Calculated properties

aqueous conversion of [Cd(CH2N5)(OH)(H2O)4] (distorted octahedral, singlet, ligand bound by 1 ring N) to [Cd(CH2N5)(OH)(H2O)2] (tetrahedral, singlet, ligand bound by 1 ring N), balanced by liquid water; ligand, in any protonation state: 5-aminotetrazolate by PBE0-D3(BJ)/SMD//B3LYP-D4 with no outer waters (remark: not checked against measurements) -> ΔG° at 25 °C -2.9 kJ/mol
adsorbate-free Si(001)-(2x1), band of the wag of SiH2 bonded to C and Ge (mixed with the rock of CH3 bonded to Si; Si-C stretch of CH3 bonded to Si; one mode per cell) at the reacting site after the step SiH3CH3(g) → SiH2CH3* + H* (at the two atoms of one dimer (bare Si and bare Ge)), 2.4 nm² per periodic cell by rev-vdW-DF2 (remark: not checked against measurements; the product may have lower forms) -> I$_{IR}$ per cell (E ⊥ surface) 8.0 km/mol
gaseous RuCpH(CO)2, name: dicarbonyl(cyclopentadienyl)hydridoruthenium by G0W0@ωB97X-D3(BJ)//ωB97X-D3(BJ) (remark: not checked against measurements) -> negative of the energy of occupied level 13 relative to vacuum, counted from the highest, degenerate levels grouped 18.2 eV, negative of the energy of occupied level 14 relative to vacuum, counted from the highest, degenerate levels grouped 18.4 eV, negative of the energy of occupied level 15 relative to vacuum, counted from the highest, degenerate levels grouped 18.5 eV, negative of the energy of occupied level 16 relative to vacuum, counted from the highest, degenerate levels grouped 18.6 eV, negative of the energy of occupied level 17 relative to vacuum, counted from the highest, degenerate levels grouped 18.6 eV, negative of the energy of occupied level 18 relative to vacuum, counted from the highest, degenerate levels grouped 23.2 eV
tetragonal SrTiO$_{3}$ in I4/mcm, platinum at the titanium position, charge -1, spin 1/2, about C1 symmetry, nucleus: O with 1 Ti at 1.79 Å, 1 Pt at 2.17 Å and 3 Sr at 2.54 to 2.77 Å, 2.17 Å from the atom with the most spin by DD-PBE0 on HSE06 geometries (remark: some of the distortion may be the host's own) -> isotropic ¹⁷O HFCC -130 MHz, ¹⁷O anisotropic hfi parameter (A∥ − a)/2 -16.5 MHz, C$_{Q}$(¹⁷O) -2.73 MHz, spin-up minus spin-down electron count in the atom's Voronoi cell 0.111 electrons
one Cl atom on free-standing monolayer 1H-WS$_{2}$ with two S vacancies, one in each face and as close as they can be by transition-state theory on rev-vdW-DF2 on r2SCAN+rVV10 geometries (remark: not checked against measurements; bonds of the sheet break open; the atom probably desorbs more easily than it passes; rough, by a factor of ten or more; no tunnelling) -> log₁₀ of the rate in s⁻¹ of crossing the membrane's permeation barrier from the landing site (T = 25 °C) -54.0, log₁₀ of the rate in s⁻¹ of crossing the membrane's permeation barrier from the landing site (T = 400 °C) -16.9
wurtzite ZnO with aluminum substituted on 4.17% of cation sites and a compensating cation-vacancy concentration of 2.08% of cation sites, stress-free, one Zn$_{45}$Al$_{2}$O$_{48}$ SQS, most favourable unconstrained ferroelectric reversal path identified in a cell of 48 f.u. by r2SCAN+rVV10 -> V‡ per cation site 23.68 Å^3, transition-state c/a ratio 1.603, calculated band gap (at the transition state) 1.3 eV
Cl_Si substitutional defect at the coincidence-site interface of tetragonal-phase MoSi$_{2}$(110) and N-terminated WC-structured TaN(0001), solute on an Si site, 1.4 Å from the interface, 0.71 nm²/solute, 4:9 matched surface cells, rotated 0.1°, TaN strained by 2.8%/2.5% by DFT-r2SCAN (remark: not checked against measurements; an idealized interface, with no sites tried inside the TaN) -> ΔE$_{seg}$ from a substitutional site in bulk MoSi$_{2}$ (negative = attractive) -2.76 eV
gas-phase ligand exchange Sb(N(CH3)2)3 + Zn(C2H5)2 → Sb(N(CH3)2)2(C2H5) + Zn(N(CH3)2)(C2H5) by ωB97M-V//ωB97X-D3(BJ) (remark: not checked against measurements) -> enthalpic barrier at 298 K from infinitely separated reactants along the singlet reaction path 40.9 kJ/mol
monoclinic ZrO$_{2}$, nitrogen-yttrium pair ($\mathrm{N_{O}}$–$\mathrm{Y_{Zr}}$), charge +3, spin 1/2, on the O site with 3 Zr at a mean 2.09 Å, about C1 symmetry, nucleus: O with 4 Zr at 2.13 to 2.27 Å, 2.56 Å from the atom with the most spin by r2SCAN on HSE06 geometries -> C$_{Q}$(¹⁷O) -1.08 MHz, spin-up minus spin-down electron count in the atom's Voronoi cell 0.020 electrons
a Si dangling bond (backed by two Si and one O) near the interface of SiO2 on Si(001) under 1.5% biaxial compression, 0.7 Å into the Si from interface 2, total charge 0, reaction: Si• + H2 → Si-H + H by HISS (remark: one path at one site in one model; the released atom ends up bonded, not free; the same calculation in HSE06 missed its lab check) -> E$_{a}$,fwd 0.58 eV, reverse reaction barrier 0.53 eV, reaction energy 0.04 eV
bixbyite In$_{2}$O$_{3}$, bromine at the oxygen position, charge +2, spin 1/2, about C1 symmetry, nucleus: In with 6 O at 2.08 to 2.30 Å, 2.3 Å from the atom with the most spin by DD-PBE0 on HSE06 geometries -> e²Qq/h of ¹¹⁵In 153 MHz, spin-up minus spin-down electron count in the atom's Voronoi cell 0.000 electrons
Mo(NH$_{3}$)P(PF$_{3}$)$_{2}$* → Mo(NH$_{3}$)(PF$_{3}$)$_{2}$* + P* on the Mo/N-terminated β-Mo$_{2}$N(001) surface by RPBE//rev-vdW-DF2 (remark: only an estimate, as no saddle converged) -> reaction barrier measured from the adsorbed reactant 0.56 eV
sapphire (Al$_{2}$O$_{3}$), magnesium-zirconium pair ($\mathrm{Mg_{Al}}$–$\mathrm{Zr_{Al}}$), lowest-energy configuration for each charge state by DD-r2SCAN (remark: the supercell may bias an open shell's anisotropy; not checked against measurements) -> slope of defect formation energy vs. (001) biaxial tensile strain, charge state +1, Fermi level at VBM -390 meV/%, rate of change of the formation energy with uniaxial-stress tensile strain along [100], q = +1, Fermi energy at the valence band edge, lowest value over orientations -143 meV/%, maximum strain derivative of the defect formation energy over orientations, uniaxial tension along [100], charge state +1, Fermi level at the VBM -132 meV/%
Li at an Ru site in a-Ru$_{37}$Ta$_{37}$N$_{26}$, mean value over the sites sampled by DFT-r2SCAN (remark: not checked against measurements; a learned potential made the glass; only 2 sites gave a value) -> energy of substitution with Li and Ru chemical potentials taken from the bulk elements 0.54 eV
(101)-oriented α-cristobalite SiO$_{2}$ with a single-silanol surface concentration of 4.9 × 10¹⁴ cm⁻², C atom (in C3H9O4Si; bonded to 3 H and O; one of 2 alike) of the adsorbed product of the step O-SiMe2(OMe)* + O3 → O-SiMe(OMe)(OOOMe)* (earlier: SiMe2(OMe)2 binds at O-H and loses OMe as MeOH), surface coverage 0.61 nm⁻² by PBEsol ΔSCF on r2SCAN+rVV10 geometries (remark: its lab check passed, but had no case like this; the product may have lower forms) -> binding energy E$_{b}$ of the carbon 1s level with respect to the vacuum level of the surface without adsorbates (calibrated to one measured line) 292.10 eV
pristine W(110), surface W atom (bonded to H and 10 W, and to 2 C of the adsorbate; 0.1 Å above the adsorbate-free surface's top heavy atom) beside intact adsorbed (2,4-dimethylpentadienyl)(ethylcyclopentadienyl)ruthenium, surface coverage 0.88 nm⁻² by r2SCAN ΔSCF on r2SCAN+rVV10 geometries (remark: its lab check passed, but had no case like this; partly dissociated, with a bond stretched by over 18%) -> W 4f7/2 binding energy (referenced to the Fermi level, calibrated to one measured line) 31.46 eV, XPS chemical shift of W 4f7/2 from the substrate component 0.07 eV, initial-state part of BE(W 4f7/2) − BE(substrate W 4f7/2) 0.25 eV, core-hole screening contribution to the W 4f7/2 BE shift relative to the substrate signal -0.18 eV
Al(C2H5)2Cl adsorbed on Al-terminated Ni2Al3(10-11) by rev-vdW-DF2 -> shortest Al_ads–Al_surf distance 2.62 Å, minimum adsorbate–surface Cl–Al distance 2.34 Å, Al-C bond length of the adsorbed species 1.99 Å, longest intra-adsorbate C-C bond length 1.54 Å, Al-Cl bond length of the adsorbed species 2.42 Å
beta-Si3N4 in P63/m, O on N's site next to Si on N's site, charge -1, spin 1/2, on the N site with 3 Si at a mean 1.74 Å and the N site with 3 Si at a mean 1.74 Å, about C1 symmetry, nucleus: Si with 3 N at 1.74 to 1.78 Å and 1 Si at 2.19 Å, 4.72 Å from the atom with the most spin by r2SCAN on HSE06 geometries -> spin-up minus spin-down electron count in the atom's Voronoi cell 0.127 electrons
Ge(111) with a single fluorine atom chemisorbed on each first-layer germanium atom, etch step (*Ge)2GeF2 + H2O(g) → (*Ge)GeF2(OH) + *GeH (H2O breaking the Ge-Ge back bond; once the site has reacted with 1 F2), A$_{cell}$ = 1.25 nm² by rev-vdW-DF2//r2SCAN+rVV10 (remark: not checked against measurements; an adsorbed atom starts beneath the surface) -> adsorption energy of the pre-reaction complex (negative if exothermic) -0.58 eV, reaction energy from separated reactants to product 0.26 eV, E(product) − E(separated reactants) at the best site found 0.13 eV
thermal ALD of Ir on Ir(211) from Ir(C2H4)2Cp, then H2O, doses: 10 Pa for 2 s then 100 Pa for 10 s, with 5 s purges by a mean-field microkinetic model on RPBE//rev-vdW-DF2 (worse than guessing on published processes) (remark: this model missed its lab check; every site acts as a step edge in the model; the precursor already loosens a ligand as it lands; the model has no sink for the precursor's carbon, so any that stays limits growth; self-limited growth, with solid C favoured) -> net growth per cycle (GPC) of Ir at 300 °C 10 atoms/nm²
interstitial H near the monoclinic ZrO$_{2}$(001)/amorphous SiO$_{2}$ interface, amorphous SiO$_{2}$ layer, 0.7 Å away from interface 1, bonded to 1 oxygen when the charge is +1 and to 1 silicon when it is -1 by DFT-r2SCAN (remark: one site in one model; its depth differs with its charge; the same calculation in HSE06 missed its lab check) -> spacing of the (q/q−1) and (q+1/q) charge transition levels, U_eff = ε(q/q−1) − ε(q+1/q), at q = 0 -3.86 eV
Ga-Zn-O in the amorphous phase (Ga:Zn at. ratio 1:2), Ga atom (bonded to 4 O at 1.84 to 1.90 Å), pristine, quenched model 6 by LAK on r2SCAN geometries (remark: such values missed their lab check; a learned potential made the glass) -> ⁷¹Ga quadrupole coupling constant (C_Q) 17.9 MHz
non-crystalline In–Ga–Zn oxide with [In]:[Ga]:[Zn] = 2:1:3, nearest metal to an H on metal at an O vacancy holding one H (charge -1; with two electrons trapped on metals) by LAK on r2SCAN geometries (remark: such values missed their lab check; a learned potential made the glass; most sites may ionize in a larger cell; some sites aren't minima in HSE06; some sites include a lasting rearrangement of the glass; most sites are probably less stable than at charge +1) -> mean abs(C_Q) of ⁶⁷Zn for 11 sites with Zn as that atom 23.9 MHz, smallest magnitude of C_Q = e²qQ/h for ⁶⁷Zn among 11 sites where the species is Zn 9.9 MHz, maximum magnitude of the ⁶⁷Zn quadrupolar coupling constant C_Q over 11 sites where that atom is Zn 38.5 MHz, site-to-site variation in the absolute ⁶⁷Zn quadrupole coupling constant C_Q (1σ, 11 zinc sites) 8.3 MHz, ⁶⁷Zn NQCC magnitude abs(C_Q), averaged over the 8 sites where it is bonded to 3 O and 1 H 24.1 MHz, ⁶⁷Zn NQCC magnitude abs(C_Q), averaged over the 3 sites where it is bonded to 4 O and 1 H 23.6 MHz
wurtzite AlN in P6$_{3}$mc, nickel at the aluminum position, charge -2, spin 1/2, about Cs symmetry, nucleus: Ni with 4 N at 2.06 to 2.18 Å, part of the defect and with the most spin by DFT-HSE06 -> spin-up minus spin-down electron count in the atom's Voronoi cell 0.977 electrons, N$_{s}$↑ − N$_{s}$↓ in the atom's PAW sphere 0.006 electrons, atomic p spin population ρ$_{p}$ (PAW sphere) 0.007 electrons, d-projected spin magnetization within the atom's PAW sphere 0.943 electrons